DFT results

## ZnMnO2 (P3m1)
SevenNet-l3i5 (machine-learned potential) results
volume: 13.2 Å³ per atom